With DFT (PBEsol), we obtain for a (100)-oriented NpOS surface (P4/nmm, No. 129) (5.6 Å film) a total magnetic moment per atom of 1.00 μ_B/atom.
With mBEEF, we obtain for a (010)-oriented FeMnGe surface (Pmmn, No. 59) (5.7 Å film) a total magnetic moment per atom of 2.16 μ_B/atom.
Calculations on MnIn2TeO8 (Cmmm, No. 65) with r2SCAN meta-GGA yield a total magnetic moment per atom of 0.25 μ_B/atom.
Calculations on a (100)-oriented BiVO3 surface (Pnma, No. 62) (11.2 Å film) with DFT (PBEsol) yield a total magnetic moment per atom of 0.39 μ_B/atom.